PBE predicts that Ba2BiTaO6 (barium bismuth tantalum oxide) in Fm-3m has a formation enthalpy of -2.55 eV per atom.
PBE predicts that TaWCr2N2 in P4mm (remark: doubtful) has a formation enthalpy of -0.46 eV per atom.
PBE+U gives CaFeV3O10 (calcium iron vanadium oxide) in P-1 a formation enthalpy of -2.37 eV per atom.
PBE gives SrC2N2O2 in C2/c (remark: doubtful: it includes the strain energy of another functional's geometry) a formation enthalpy of -1.14 eV per atom.
SevenNet-l3i5+D3(BJ) (machine-learned potential) gives MgTiSe3 (magnesium titanium selenide) in P4mm a formation enthalpy of -0.77 eV per atom.
PBEsol gives the Pd-Cu-Au-Sn compound PdCu2AuSn2 in I4mm a formation enthalpy of -0.22 eV per atom.
r2SCAN predicts that Pb3C2Ge in P3m1 (remark: doubtful: it includes the strain energy of another functional's geometry) has a formation enthalpy of 1.11 eV per atom.
PET-OMat-S (machine-learned potential) predicts that Zn3P2 (zinc phosphide) in Pn-3m has a formation enthalpy of -0.02 eV per atom. Experiment gives Zn3P2 (P42/nmc) a formation enthalpy of -38 kcal/mol, or -0.33 eV/atom (298 K).
PW91 gives ZnCo3C in Pm-3m (remark: doubtful: it includes the strain energy of another functional's geometry) a formation enthalpy of -0.05 eV per atom.
LDA gives ordered W0.5Mo0.5S1.5Se0.5 in P3m1 (remark: doubtful: it includes the strain energy of another functional's geometry) a formation enthalpy of -0.97 eV per atom.
SCAN gives the Mg-Co-Sn compound MgCo6Sn6 in P6/mmm (remark: doubtful: it includes the strain energy of another functional's geometry) a formation enthalpy of 0.05 eV per atom.
PBE gives Li2FeTe2 (lithium iron telluride) in P-4m2 (remark: not the ground state) a formation enthalpy of -0.48 eV per atom.
TPSS gives TaMoN2 (tantalum molybdenum nitride) in P4/mmm (remark: doubtful: it includes the strain energy of another functional's geometry) a formation enthalpy of -0.51 eV per atom.
revPBE gives TiNbSi4 (titanium niobium silicide) in F222 (remark: doubtful: it includes the strain energy of another functional's geometry) a formation enthalpy of -0.53 eV per atom.
PET-MAD-S 1.6 (machine-learned potential) predicts that In3GaSe4 in I-42m has a formation enthalpy of -0.57 eV per atom.
AM05 gives NaO (sodium oxide) in P-62m a formation enthalpy of -1.11 eV per atom. In experiments on it, the formation enthalpy is -510.9 kJ/mol for Na2O2 (298 K).
MACE-MPA-0 (machine-learned potential) predicts that Sc6InN7 in R-3m has a formation enthalpy of -1.63 eV per atom.
r2SCAN predicts that MgPbO2 (magnesium lead oxide) in P4mm (remark: doubtful: it includes the strain energy of another functional's geometry) has a formation enthalpy of -1.92 eV per atom.
PBE gives SbWAs3 in R-3c (remark: doubtful: it includes the strain energy of another functional's geometry) a formation enthalpy of 0.31 eV per atom.
r2SCAN gives L12 Fe3Ge (remark: doubtful: it includes the strain energy of another functional's geometry) a formation enthalpy of -0.07 eV per atom.
WC predicts that KScRu2O6 (potassium scandium ruthenium oxide) in I-42m has a formation enthalpy of -1.74 eV per atom.
PET-OMat-S (machine-learned potential) predicts that HfTiN2 in C2/m has a formation enthalpy of -1.78 eV per atom.
r2SCAN gives SnNF in F-43m a formation enthalpy of -0.87 eV per atom.
SCAN gives TaSiC2 in R3m (remark: doubtful: it includes the strain energy of another functional's geometry) a formation enthalpy of 0.03 eV per atom.